First-principles data

Q: What does DD-PBE0 on HSE06 geometries give for Ta on Zr's site next to interstitial H in monoclinic ZrO2 in P21/c (charge -1, spin 1/2, about C1 symmetry, nucleus: H with 1 Ta at 1.81 Å and 1 Zr at 2.18 Å, part of the defect, 1.81 Å from the atom with the most spin)?
A: The isotropic ¹H HFCC a$_{iso}$ is -21.5 MHz, the electron–nuclear dipolar coupling A$_{dip}$ of ¹H (A∥ = A$_{iso}$ + 2A_dip) is 6.87 MHz and the spin density integrated over the atom's Voronoi cell is 0.005 electrons.

Task: estimate the rev-vdW-DF2 result for the band of the symmetric C-H stretch of CH3 bonded to Mo (one mode per cell) at the reacting site after the step O-MoCl4* + AlMe3 → O-MoMeCl3* + AlMe2Cl (earlier: MoCl5 binds at O-H and loses Cl as HCl) on hydroxylated α-cristobalite SiO$_2$(101) (single silanols, 4.9 OH/nm²) (cell area 1.6 nm²) (remark: the product may have lower forms).
Answer: average length of the stretching bonds 1.106 Å

Task: estimate the ωB97M-V/SMD//B3LYP-D4 result for the reaction in water of the HF$_2$⁻ anion with the silicon nitride model compound SiF$_3$-NHSiH$_3$ to break the Si–N bond (4 additional explicit H₂O, etchant at 1 mol L⁻¹, associative reaction path) (remark: this method missed its lab check).
Answer: electronic energy change on forming the reactant complex from the isolated reactants -24.5 kJ mol⁻¹, electronic energy of the first transition state (Si–F bond formation with hydrogen transfer) with respect to the isolated reactants -27.5 kJ mol⁻¹, electronic energy of INT1 (adduct) relative to the isolated reactants -85.3 kJ mol⁻¹, electronic energy of the hydrogen-transfer transition state (TS2) referenced to the infinitely separated reactants -64.3 kJ mol⁻¹, E$_{el}$(INT2, adduct) − E$_{el}$(separated reactants) -73.2 kJ mol⁻¹ and electronic energy of TS3 (Si–O bond formation) relative to separated reactants -74.1 kJ mol⁻¹

Task: estimate the r2SCAN+rVV10 result for the etch step (*N)SiF3 + HF(g) + MeOH(g) → *NH + CH3OH(g) + SiF4(g) (HF breaking the last Si-N back bond, with MeOH as the proton's relay; once the site has reacted with 2 HF; the site also has a dative bond) on (0001) surface of β-Si$_3$N$_4$ terminated by NH$_2$ (6.0 nm⁻²) and NH (6.0 nm⁻²) (1.50 nm² surface cell) (remark: not checked against measurements; the reference surface relaxed to a lower form).
Answer: co-adsorption energy of the two reactant molecules (negative if bound) -1.37 eV and energy of reaction for infinitely separated reactants and products -0.56 eV

Task: estimate the r2SCAN+rVV10 result for Ni on Ge's site in Ge4SeS3 in P-1 (an ordered alloy, on the 2i site with 3 S neighbours at a mean 2.44 Å).
Answer: Ni–S nearest-neighbour bond length for charge 0 2.23 Å, off-center displacement of Ni (charge state 0) 0.49 Å, Ni–S nearest-neighbour bond length for charge -1 2.17 Å, off-center displacement of Ni (charge state -1) 0.95 Å, Ni–S nearest-neighbour bond length for charge -2 2.13 Å and off-center displacement of Ni (charge state -2) 1.32 Å

Task: estimate the HSE06-D3(BJ)//r2SCAN+rVV10 result for the reaction O-H* + O-SiH2I* → (O)2SiH2* + HI (later ligand exchange; following O-H* + SiH2I2 → O-SiH2I* + HI; the grafted Si is bonded to one O of the surface) on amorphous InGaZnO$_4$ surface with an OH density of 6.9 nm⁻² (1.16 nm² surface cell) (remark: r2SCAN+rVV10 missed its lab check on barriers; one patch of a glass that a learned potential made; the forward barrier counts from a state in which a bond has already changed; the saddle may be that of another motion).
Answer: activation barrier relative to an intermediate 0.59 eV, reverse reaction barrier measured from an intermediate 1.04 eV and overall energy barrier including desorption (largest rise from any state to a later one) 1.08 eV

Task: estimate the r2SCAN+rVV10//rev-vdW-DF2 result for the reaction SiH4* → SiH3* + H* on Mo(321) precovered with 7.2 Cl per nm² (1.11 nm² cell) (remark: the same calculation in rev-vdW-DF2 missed its lab check on clean surfaces' barriers).
Answer: activation barrier for the back reaction starting from separately adsorbed products 1.69 eV and TS energy vs. gas-phase reactant -1.11 eV

Task: estimate the r2SCAN+rVV10 result for a C atom (in CHO2; bonded to H and 2 O, and to 2 Ti of the surface) of reacted HCOOH (split into CHO2 (on Ti) and H (on Ti)) on clean Ti(0001) (surface coverage 0.84 nm⁻²) (remark: other products may be lower).
Answer: C–H bond length 1.09 Å, minimum C–O bond length 1.42 Å, maximum C–O bond length 1.44 Å, minimum C–Ti bond distance to the substrate 2.24 Å, length of the longest bond from carbon to surface titanium 2.29 Å and height above the topmost non-hydrogen atom of the adsorbate-free surface 1.6 Å

Task: estimate the r2SCAN+rVV10 result for the reaction N2H4(g) → N2H3* + H* (dissociative adsorption; N2H3 goes to the Al atom and H to the N atom) at two bonded surface atoms (bare Al and bare N) on adsorbate-free AlN(11-20) (1.07 nm² supercell) (remark: its k-points omit Γ, so the gap may be too wide).
Answer: E$_{HOMO}$ − E$_{vac}$ of the slab before the reaction step -6.06 eV and lowest unoccupied energy level of the starting slab with respect to vacuum -2.03 eV

Task: estimate the r2SCAN+rVV10//rev-vdW-DF2 result for C$_2$H$_2$(ads) on (Al,Co)-terminated CoAl(110) with Al(CH$_3$)(ads) already present at 7.7 nm⁻² (surface cell area 0.91 nm²) (remark: the same calculation in rev-vdW-DF2 missed its lab check on clean surfaces; the slab's lower magnetic state isn't used).
Answer: binding energy to the surface (negative if bound) -1.89 eV and ΔΔE_ads vs. clean surface (positive = weaker binding) 1.59 eV

Task: estimate the r2SCAN on HSE06 geometries result for interstitial Ir in 4H-SiC in P63mc (4H polytype, charge +2, spin 1/2, about Cs symmetry, nucleus: C with 4 Si at 1.87 to 1.98 Å and 1 Ir at 2.36 Å, 2.36 Å from the atom with the most spin) (remark: this charge is never the stable one; sensitive to the k-mesh; in a test radical the isotropic part was over 25% off the all-electron value).
Answer: isotropic HFCC for ¹³C 53.8 MHz and ¹³C anisotropic hyperfine parameter b (A∥ = a + 2b) 10.5 MHz

Q: What does r2SCAN meta-GGA give for GaSb (F-43m) with Mg on 3.12% of the Ga sites (5.5×10²⁰ cm⁻³) (periodic array of neutral dopants, at the undoped r2SCAN+rVV10 lattice) (remark: not checked against measurements)?
A: The change in Fermi level penetration into the valence band caused by the spin–orbit interaction (undoped host, rigid-band model, matched hole concentration) is 0.173 eV.